DFT results

With r2SCAN, we obtain for rhombohedral Ba3Si2Po6 (space group R-3c) a net magnetic moment of 0.00 μB/atom.
Calculations on tetragonal Zn4PS2Cl (space group I-4) with HSE06 yield a net magnetic moment of 0.00 μB/atom.